Computed values

When Sc4CSeS2 (P2/m) is calculated with PBEsol, the lowest optical phonon at the zone centre (negative if imaginary) is 135.3 cm⁻¹, the electron-phonon coupling constant λ is 0.295 and the electrons' mean free path at 300 K is 7.424 nm.
When TiNiSi4 (R-3m) (+1.5% uniaxial strain along [11-20], other dimensions held) is calculated with PBEsol, the lowest optical phonon at the zone centre (negative if imaginary) is 146.7 cm⁻¹.
We ran PBEsol on In2AlP2As (I-4m2) (-0.8% (001) biaxial strain) and found that its lowest optical phonon at the zone centre (negative if imaginary) is 52.94 cm⁻¹, its mean lattice thermal conductivity at 300 K is 18.34 W/(m K), its lattice thermal conductivity across the c axis at 300 K is 21.09 W/(m K) and its mean lattice thermal conductivity at 300 K with a single isotope of each element is 18.36 W/(m K).
We ran PBEsol on BaSrNi2Ru2Ge4 (C222) (on the lattice of BaCaNi2Ru2Ge4) and found that its lowest optical phonon at the zone centre (negative if imaginary) is 90.61 cm⁻¹.
We ran r2SCAN on cesium titanium selenide (Cs2TiSe3) (Cmcm) (+1% (010) biaxial strain) and found that its lowest optical phonon at the zone centre (negative if imaginary) is 33.19 cm⁻¹.
When cesium silver gold telluride (Cs2AgAuTe2) (P-6m2) is calculated with LDA, the lowest optical phonon at the zone centre (negative if imaginary) is 34.32 cm⁻¹.
We ran PBEsol on antimony pentasulfide (Fdd2) and found that its lowest optical phonon at the zone centre (negative if imaginary) is 11.17 cm⁻¹, its mean electronic relative permittivity is 4.951 and its long-wavelength refractive index (mean over directions) is 2.225.
When Mg2GeO4 (Fd-3m) is calculated with PBEsol, the lowest optical phonon at the zone centre (negative if imaginary) is 204.2 cm⁻¹.
We ran r2SCAN on Lu4PAsBiSb (P2/m) (on the lattice of Sc4PAsBiSb) and found that its lowest optical phonon at the zone centre (negative if imaginary) is 65.19 cm⁻¹.
We ran PBEsol on In2Ga4NP4As (P1) (+0.5% (100) biaxial strain) and found that its lowest optical phonon at the zone centre (negative if imaginary) is 63.14 cm⁻¹.
When TaVMoRu (P4mm) (+0.5% biaxial strain in the (100) plane) is calculated with PBEsol, the lowest optical phonon at the zone centre (negative if imaginary) is 123.5 cm⁻¹.
When Sc6ZnGeN8 (P-42m) is calculated with PET-OMAD-S (machine-learned potential), the lowest optical phonon at the zone centre (negative if imaginary) is 112.5 cm⁻¹, the mean lattice thermal conductivity at 300 K is 17.68 W/(m K), the lattice thermal conductivity across the c axis at 300 K is 18.95 W/(m K), the lattice thermal conductivity along the c axis at 300 K is 15.14 W/(m K) and the mean lattice thermal conductivity at 300 K with a single isotope of each element is 18.02 W/(m K).
We ran HSE06 on the Li-Au-Cu compound Li2AuCu3 (P4/mmm) and found that its lowest optical phonon at the zone centre (negative if imaginary) is 82.38 cm⁻¹.
When magnesium copper gallium selenide (Mg2CuGaSe4) (I-42m) ([110] axis strained uniaxially by +0.8%) is calculated with PBEsol, the lowest optical phonon at the zone centre (negative if imaginary) is 62.11 cm⁻¹.
We ran PET-MAD-S 1.6 (machine-learned potential) on the Hf-Nb-Pd compound Hf3NbPd8 (Immm) and found that its lowest optical phonon at the zone centre (negative if imaginary) is -34.35 cm⁻¹.
When tin monoxide (Pmn21) (+1.2% shear, axes [100] and [001]) is calculated with LDA, the lowest optical phonon at the zone centre (negative if imaginary) is 100.1 cm⁻¹.
We ran HISS on VSi2 (P6222) (on the lattice of HfSi2) and found that its lowest optical phonon at the zone centre (negative if imaginary) is -522.5 cm⁻¹.
When sodium lithium beryllium antimonide (NaLiBe2Sb2) (P-3m1) is calculated with PET-OMAD-S (machine-learned potential), the lowest optical phonon at the zone centre (negative if imaginary) is 47.99 cm⁻¹.
When sodium lithium tantalum sulfide (Na2LiTaS4) (P-42m) (+2% axial strain along [100] at fixed cross-section) is calculated with r2SCAN, the lowest optical phonon at the zone centre (negative if imaginary) is 46.74 cm⁻¹.
When aluminum zinc tin nitride (Al2ZnSnN4) (Pm) is calculated with PBEsol, the lowest optical phonon at the zone centre (negative if imaginary) is 109.6 cm⁻¹.
When barium cobalt fluoride (BaCo2F6) (P-31m) ([11-20] axis strained uniaxially by +2.4%) is calculated with PBEsol, the lowest optical phonon at the zone centre (negative if imaginary) is 72.95 cm⁻¹.
When BaRaPd2O6 (P3m1) is calculated with r2SCAN, the lowest optical phonon at the zone centre (negative if imaginary) is 64.91 cm⁻¹, the mean electronic relative permittivity is 5.260, the long-wavelength refractive index (mean over directions) is 2.293 and the birefringence (extraordinary less ordinary index) is 0.673.
We ran PET-OMat-S+D3(BJ) (machine-learned potential) on Ti3TaNb2W3Al3 (Imm2) (-1% (001) biaxial strain) and found that its lowest optical phonon at the zone centre (negative if imaginary) is 82.34 cm⁻¹.
We ran HSE06 on wolframite-type gallium tantalate (+2.4% (001) biaxial strain) and found that its lowest optical phonon at the zone centre (negative if imaginary) is 108.9 cm⁻¹.
When InGa3AlP5 (R3m) is calculated with PBEsol, the lowest optical phonon at the zone centre (negative if imaginary) is 47.34 cm⁻¹.
We ran GFN1-xTB (tight binding) on PbGe2Si5 (Pmm2) and found that its lowest optical phonon at the zone centre (negative if imaginary) is 26.44 cm⁻¹.
When Zn3Se2Te (P3m1) is calculated with PBEsol, the lowest optical phonon at the zone centre (negative if imaginary) is 41.27 cm⁻¹.
When the Mg-Sc-Pd compound MgSc2Pd3 (P4/mmm) is calculated with r2SCAN, the lowest optical phonon at the zone centre (negative if imaginary) is 81.86 cm⁻¹.
We ran r2SCAN on VNi3Se4 (P-43m) and found that its lowest optical phonon at the zone centre (negative if imaginary) is 79.58 cm⁻¹.
We ran HSE06 on cadmium chromium fluoride (CdCrF6) (R-3) and found that its lowest optical phonon at the zone centre (negative if imaginary) is 84.99 cm⁻¹.
When the Hg-Zn-Sn-Bi compound HgZnSn2Bi4 (I-4) is calculated with r2SCAN, the lowest optical phonon at the zone centre (negative if imaginary) is 12.62 cm⁻¹.
When Nb5Ru (P4/mmm) is calculated with PBEsol, the lowest optical phonon at the zone centre (negative if imaginary) is 79.41 cm⁻¹.